DFT results

F on O's site next to Sn on Hf's site in monoclinic HfO2 in P21/c (charge 0, spin 1/2, on the O site with 3 Hf at a mean 2.08 Å, about C1 symmetry, nucleus: O with 2 Hf at 2.01 to 2.10 Å and 1 Sn at 2.05 Å, 2.05 Å from the atom with the most spin) was studied in r2SCAN on HSE06 geometries (remark: this charge is never the stable one; in a test radical the isotropic part was over 25% off the all-electron value), where its ¹⁷O hyperfine coupling (Axx + Ayy + Azz)/3 equals -71.8 MHz and its A_dip(¹⁷O) (A∥ = A_iso + 2A_dip) equals -11.3 MHz.

A Be-for-Al substitution (BeAl) in alpha-Al₂O₃ in R3̄c (charge +1, spin 1, about C1 symmetry, nucleus: O with 4 Al at 1.88 to 2.02 Å, 2.45 Å from the atom with the most spin) was studied in HSE, where its ¹⁷O hyperfine coupling (Axx + Ayy + Azz)/3 equals -11.5 MHz, its A_dip(¹⁷O) (A∥ = A_iso + 2A_dip) equals -12.8 MHz, its e²qQ/h for ¹⁷O equals -1.03 MHz, its asymmetry parameter η equals 0.85, its Voronoi spin population of the atom equals 0.147 electrons and its s contribution to the site's PAW-sphere spin magnetisation equals 0.004 electrons.

A complex of a Nb-for-Zr substitution and a Ga-for-Zr substitution (NbZr–GaZr) in monoclinic ZrO₂ (charge -1, spin 1/2, about C1 symmetry, nucleus: O with 1 Nb at 2.00 Å and 2 Zr at 2.10 to 2.14 Å, 2.0 Å from the atom with the most spin) was studied in PBEsol on HSE06 geometries, where its ¹⁷O hyperfine coupling (Axx + Ayy + Azz)/3 equals 3.62 MHz, its A_dip(¹⁷O) (A∥ = A_iso + 2A_dip) equals -3.19 MHz and its Voronoi spin population of the atom equals 0.025 electrons.